a (211)-oriented Ga3NbZr4 surface [I4/mcm] was studied in r²SCAN, where its workfunction equals 3.36 eV.
Within r²SCAN, a (110)-oriented GaAg2Ca surface [Pnma] is found to have a workfunction of 3.63 eV.
Within r²SCAN, a (211)-oriented Al2Pd surface [Fm-3m] is found to have a workfunction of 4.19 eV.
Within r²SCAN, a (221)-oriented Hf3YN surface [Pm-3m] is found to have a workfunction of 3.37 eV.